zinc-blende CdTe (F-43m), Pb on Cd's site, charge 0, atom: Cd with 4 Te at 2.83 to 2.84 Å, 4.7 Å from the defect / r²SCAN ΔSCF (remark: such values missed their lab check, which had only other elements) / Cd 3d binding energy shift with respect to the pristine bulk: -0.01 eV / initial-state component of the cadmium 3d XPS chemical shift, referenced to the defect-free host: 0.01 eV / final-state contribution to the Cd 3d core-level shift relative to the perfect crystal: -0.02 eV